First-principles data

Q: What does MS-PBEl give for K4Pt2Te3Se in Cm, No. 8?
A: The orientationally averaged effective hole mass (harmonic average) is 1.572 m_e and the mixing enthalpy with respect to Immm K2PtTe2 and Immm K2PtSe2 is 9.365 meV atom⁻¹.

Task: estimate the rVV10 result for a sheet of W2S3Te in P2/m (1 layer) (remark: doubtful).
Answer: orientationally averaged effective hole mass (harmonic average) 3.398 m_e

Q: What does r²SCAN+D3(BJ) give for CaOBr in C2/m, No. 12 (remark: doubtful)?
A: The orientationally averaged effective hole mass (harmonic average) is 1.168 m_e.

Q: What does BEEF-vdW give for Zn5S4Te in I-4, No. 82?
A: The orientationally averaged effective hole mass (harmonic average) is 0.378 m_e.